First-principles data

When a Ti3GeO8(100) slab in Cmmm, orthorhombic is calculated with r²SCAN, the ionization potential is 7.80 eV. When a Nowotny–Juza LiMgAs(110) slab is calculated with r²SCAN, the ionization potential is 4.73 eV. We ran r²SCAN on a wolframite-type ZnWO4(010) slab and found that its ionization potential is 7.46 eV. We ran r²SCAN on the (100) surface of cubic PbTiO3 in Pm-3m and found that its ionization potential is 5.60 eV. Experiment gives PbTiO3 (P4mm) an ionisation energy of 6.9 eV (valence band maximum relative to vacuum).